1. cristobalite-like GeSe2 in I-42d, silver dopant on a germanium site (Ag_{Ge}): r²SCAN+rVV10 (remark: this charge state isn't settled) d_NN(Ag–Se) at q = 0 2.48 angstrom, displacement of Ag from the lattice site in charge state 0 1.87 angstrom, d_NN(Ag–Se) at q = -1 2.50 angstrom, displacement of Ag from the lattice site in charge state -1 1.73 angstrom, d_NN(Ag–Se) at q = -2 2.56 angstrom, displacement of Ag from the lattice site in charge state -2 0.02 angstrom